{"compound": "monoclinic hafnium dioxide", "system": "silver substituting for hafnium, charge +2, spin 1/2, about C1 symmetry, nucleus: Hf with 7 O at 2.01 to 2.28 Å, 2.2 Å from the atom with the most spin, mean of 2 alike", "method": "DD-PBE0 on HSE06 geometries", "remark": "the isotropic part lacks core polarization", "¹⁷⁷Hf isotropic hyperfine parameter a_iso [MHz]": -14.6, "dipolar ¹⁷⁷Hf hyperfine coupling constant T (A∥ = a_iso + 2T) [MHz]": 0.75}